Calculated properties

Ti10Ge3Si3 in P-62m / r2SCAN meta-GGA / real part of the dielectric function at 633 nm: 0.01 / dielectric loss factor ε″ at 633 nm wavelength: 24
Bi3Mg2La in Pmc21 / r²SCAN+rVV10 / real part of the dielectric function at 633 nm: 5.4 / dielectric loss factor ε″ at 633 nm wavelength: 20
IrY2Si in Amm2 / r2SCAN meta-GGA / real part of the dielectric function at 633 nm: -3.8 / dielectric loss factor ε″ at 633 nm wavelength: 18
GaY4S3 in I4/mmm / r2SCAN meta-GGA / real part of the dielectric function at 633 nm: 0.03 / dielectric loss factor ε″ at 633 nm wavelength: 11
TiBaSe3 in P63/mmc / r²SCAN+rVV10 / real part of the dielectric function at 633 nm: 6.1 / dielectric loss factor ε″ at 633 nm wavelength: 7.3
Mn4MgS8 in F-43m / r2SCAN meta-GGA / real part of the dielectric function at 633 nm: 5.1 / dielectric loss factor ε″ at 633 nm wavelength: 7.2
Sn4RuSc in I4/mcm / r2SCAN meta-GGA / real part of the dielectric function at 633 nm: 6.4 / dielectric loss factor ε″ at 633 nm wavelength: 24
Ag2PtBa3 in P2/m / r2SCAN meta-GGA / real part of the dielectric function at 633 nm: -1.6 / dielectric loss factor ε″ at 633 nm wavelength: 8.5
Pt2Sn in Pnma / r2SCAN meta-GGA / real part of the dielectric function at 633 nm: -1.9 / dielectric loss factor ε″ at 633 nm wavelength: 18
AlPdBaSi2 in I-4m2 / r2SCAN meta-GGA / real part of the dielectric function at 633 nm: 6.5 / dielectric loss factor ε″ at 633 nm wavelength: 18
SnZnSb2 in P-4m2 / r²SCAN+rVV10 / real part of the dielectric function at 633 nm: 13 / dielectric loss factor ε″ at 633 nm wavelength: 10
AuNi4Nb in F-43m / r2SCAN meta-GGA / real part of the dielectric function at 633 nm: -5.1 / dielectric loss factor ε″ at 633 nm wavelength: 22
Au3Pd4Nb2 in C2/m / r2SCAN meta-GGA / real part of the dielectric function at 633 nm: 8.9 / dielectric loss factor ε″ at 633 nm wavelength: 25
Ga4RuNi2Ca in R-3m / r2SCAN meta-GGA / real part of the dielectric function at 633 nm: -5.8 / dielectric loss factor ε″ at 633 nm wavelength: 19
AuCu6Pt in P4/mmm / r2SCAN meta-GGA / real part of the dielectric function at 633 nm: -13 / dielectric loss factor ε″ at 633 nm wavelength: 15
YScIrPd in F-43m / r2SCAN meta-GGA / real part of the dielectric function at 633 nm: -8.5 / dielectric loss factor ε″ at 633 nm wavelength: 14
AgZr5 in P4/mmm / r2SCAN meta-GGA / real part of the dielectric function at 633 nm: -8.2 / dielectric loss factor ε″ at 633 nm wavelength: 22
Ag3Mg8Ba3 in Immm / r2SCAN meta-GGA / real part of the dielectric function at 633 nm: -13 / dielectric loss factor ε″ at 633 nm wavelength: 9.6
SnAu6Pd5 in Immm / r2SCAN meta-GGA / real part of the dielectric function at 633 nm: -9.2 / dielectric loss factor ε″ at 633 nm wavelength: 15
NbTiAs in Pmmn / r2SCAN meta-GGA / real part of the dielectric function at 633 nm: 2.3 / dielectric loss factor ε″ at 633 nm wavelength: 25
AgCuSr3 in C2/m / r2SCAN meta-GGA / real part of the dielectric function at 633 nm: -7.6 / dielectric loss factor ε″ at 633 nm wavelength: 7.7
Zr6TiAs2 in P-62m / r2SCAN meta-GGA / real part of the dielectric function at 633 nm: -3.2 / dielectric loss factor ε″ at 633 nm wavelength: 26
Ga2Zn2ZrSc in P-3m1 / r2SCAN meta-GGA / real part of the dielectric function at 633 nm: 3.5 / dielectric loss factor ε″ at 633 nm wavelength: 18
Mg6Sn2N in Fm-3m / r2SCAN meta-GGA / real part of the dielectric function at 633 nm: 5.9 / dielectric loss factor ε″ at 633 nm wavelength: 28